DFT results

[DFT (r2SCAN)] orthorhombic AgAu3La2Si4 (C222): average DOS within approximately ±0.4 eV of the Fermi level = 0.251 states/eV per atom, Γ-point frequency of the computational cell's topmost phonon branch = 418.5 1/cm, mixing enthalpy with respect to I4/mmm LaAg2Si2 and I4/mmm LaAu2Si2 = -6.062 meV/atom
[DFT (r2SCAN)] trigonal O6PtSrTe (P312), -4.5% isotropic strain within the (0001) plane: lowest ω_opt(Γ) (< 0 if imaginary) = 124.1 1/cm, ⟨ε_∞⟩ = 3.892, static refractive index n(0) averaged over directions = 1.973, birefringence Δn (n_e − n_o) = -0.303